{"formula": "3C-SiC", "sg": "F-43m", "case": "Au on Si's site, 3C polytype, charge +2, spin 1/2, about C3v symmetry, nucleus: C with 4 Si at 1.88 to 1.89 Å, 6.38 Å from the atom with the most spin, mean of 3 alike", "xc": "hybrid DFT (HSE06)", "A_iso(¹³C) [MHz]": 7.21, "dipolar ¹³C hyperfine coupling constant T (A∥ = a_iso + 2T) [MHz]": 1.97, "integrated spin magnetization in the atom's Voronoi volume [electrons]": 0.018, "s-orbital spin population in the atom's PAW sphere [electrons]": 0.001, "net p-electron spin within the atom's projector augmented-wave sphere [electrons]": 0.010}
{"formula": "cubic diamond (C)", "case": "oxygen–oxygen defect pair (O_C–O_C), charge -1, spin 1/2, about Cs symmetry, nucleus: C with 3 C at 1.46 to 1.47 Å, 4.36 Å from the atom with the most spin", "xc": "PBEsol on HSE06 geometries", "A_iso(¹³C) [MHz]": 50.9, "dipolar ¹³C hyperfine coupling constant T (A∥ = a_iso + 2T) [MHz]": 21.9, "integrated spin magnetization in the atom's Voronoi volume [electrons]": 0.189}